DFT results

* low-density a-InGaZnO₄ (ρ = 5.24 g/cm³), O atom (bonded to 2 Ga and 1 Zn; 2.85 Å from the defect) at an O vacancy holding one H (charge -1; as H on metal; the missing O was bonded to 2 In and 2 Zn; nearest metals In at 1.5 Å, In at 2.1 Å, Zn at 2.5 Å, Zn at 2.6 Å and Ga at 3.9 Å): LAK on r²SCAN geometries (remark: such values missed their lab check; a learned potential made the glass; metals trap two of the electrons, and in HSE06 such forms are almost never as stable as charge +1) ¹⁷O quadrupole coupling constant (C_Q) 4.65 MHz